Simulation summary

At the r2SCAN level, a random mixed crystal of ZrHfVSi (50% Zr) [P4/nmm] shows a mixing energy of 1.0 meV/atom, an interaction parameter of 0.013 eV per shared site, a net spin moment of 0.00 μB/atom, a density of 7.37 g/cm³ and a volume above Vegard's law of 0.0 %. At the r2SCAN level, the (010) surface plane of Bi1 Ir1 O8 Sc2 [Cmmm] (terminated by 2 O over BiSc2IrO4) shows a moment within spheres of topmost atoms (Ir) of 0.79 μB.